First-principles data

bare W(110), reaction C2H5O* + H2O → EtOH + OH* at a full inhibitor layer of ethanol (bound by EtOH → C2H5O* + ½ H2; 6.7 per nm²), 1.48 nm² cell, gas at 10 Pa; transition-state theory on optB88-vdW//r2SCAN+rVV10 (remark: r2SCAN+rVV10 missed its lab check on layers' densities and losses; includes a rearrangement of the surface); log10 of the rate constant of the reaction from the adsorbed state in s⁻¹ (250 °C): 13.0
amorphous Si₃N₄, surface groups: 4.3 NH₂/nm² + 4.3 NH/nm², reaction [C5H7O2]* + HfCp2Cl2 → Cl* + [C5H7O2]Hf(C5H5)2Cl (HfCp2Cl2 = dichlorobis(cyclopentadienyl)hafnium) at a full inhibitor layer of acetylacetone (enol) (bound by Hacac + NH2* → C5H7O2* + NH3; 3.4 per nm²), less one molecule per cell,, 1.16 nm² surface unit cell, gas-phase pressure of 10 Pa; transition-state theory on ωB97M-V//r2SCAN+rVV10 (remark: not checked against measurements; a higher saddle may lie on the way; from a constrained structure, not a true saddle; its edge-sharing tetrahedra may be unusually reactive; one patch of a glass that a learned potential made; the slab has a lower form; with estimated vibrations); log10 of the rate constant of the reaction from the adsorbed state in s⁻¹ (250 °C): -24.3
a-SiO₂ (4.1 OH/nm²), reaction O-H* + MoO2Cl2 → O-MoO2Cl* + HCl at a full inhibitor layer of butylphosphonic acid (bound by BuPO3H2 + OH* → PC4H10O3* + H2O; 3.4 per nm²), 1.45 nm² surface unit cell, gas-phase pressure of 10 Pa; transition-state theory on ωB97M-V//r2SCAN+rVV10 (remark: not checked against measurements; an unconfirmed saddle; one patch of a glass that a learned potential made; the slab has a lower form; with estimated vibrations); log10 of the rate constant of the reaction from the adsorbed state in s⁻¹ (400 °C): -2.2
a-Al₂O₃ (7.2 OH/nm²), reaction [C2H3O2]* + AlMe3 → Me* + [C2H3O2]AlMe2* (AlMe3 = trimethylaluminium) at a full inhibitor layer of acetic acid (bound by AcOH + OH* → C2H3O2* + H2O; 5.4 per nm²), less one molecule per cell,, 1.11 nm² surface unit cell, gas-phase pressure of 10 Pa; transition-state theory on optB88-vdW//r2SCAN+rVV10 (remark: not checked against measurements; one patch of a glass that a learned potential made; the reference layer relaxed to a lower form; the slab has a lower form; with estimated vibrations); log10 of the rate constant of the reaction from the adsorbed state in s⁻¹ (250 °C): -5.3
pristine Ru(0001), reaction Hf(MeCp)2Me(OMe) → Hf(MeCp)2(OMe)* + Me* (Hf(MeCp)2Me(OMe) = methoxo(methyl)bis(methylcyclopentadienyl)hafnium) at a full inhibitor layer of acetic acid (bound by AcOH → C2H3O2* + ½ H2; 7.6 per nm²), less one molecule per cell,, 1.57 nm² surface unit cell, gas-phase pressure of 10 Pa; transition-state theory on optB88-vdW//r2SCAN+rVV10 (remark: not checked against measurements; a surface atom is drawn up, over an unknown barrier; from a constrained structure, not a true saddle; the inhibitors move aside, over an unknown barrier; with estimated vibrations); log10 of the rate constant of the reaction from the adsorbed state in s⁻¹ (250 °C): -30.3
a-HfO₂ (6.7 OH/nm²), reaction O-[C3H9Si]* + Hf(NMe2)4 → O-Hf(NMe2)3* + [C3H9Si]NMe2 (Hf(NMe2)4 = tetrakis(dimethylamido)hafnium) at a full inhibitor layer of (diethylamino)trimethylsilane (bound by SiMe3(NEt2) + H* → SiC3H9* + C4H11N; 2.5 per nm²), less one molecule per cell,, 1.19 nm² surface unit cell, gas-phase pressure of 10 Pa; transition-state theory on HSE06-D3(BJ)//r2SCAN+rVV10 (remark: not checked against measurements; an unconfirmed saddle; one patch of a glass that a learned potential made; other bonds change too; with estimated vibrations); log10 of the rate constant of the reaction from the adsorbed state in s⁻¹ (250 °C): -8.7
pristine Mo(110), reaction SiH2(NEt2)2 → SiH(NEt2)2* + H* (SiH2(NEt2)2 = bis(diethylamino)silane) at a full inhibitor layer of butanethiol (bound by BuSH → C4H9S* + ½ H2; 5.9 per nm²), less one molecule per cell,, 1.54 nm² surface unit cell, gas-phase pressure of 10 Pa; transition-state theory on rev-vdW-DF2//r2SCAN+rVV10 (remark: not checked against measurements; from a constrained structure, not a true saddle; with estimated vibrations); log10 of the rate constant of the reaction from the adsorbed state in s⁻¹ (250 °C): -37.9
pristine Cu(111), reaction RuO4 → RuO4* (between the inhibitors) at a full inhibitor layer of butylamine (bound by BuNH2 → C4H10N* + ½ H2; 6.1 per nm²), 1.48 nm² surface unit cell, gas-phase pressure of 10 Pa; transition-state theory on rev-vdW-DF2//r2SCAN+rVV10 (remark: not checked against measurements; from a constrained structure, not a true saddle; the adsorbed precursor is ionized, so this holds only at about one per cell; the top may be a constrained point on the way into the layer; with estimated vibrations); log10 of the rate constant of the reaction from the adsorbed state in s⁻¹ (250 °C): -5.5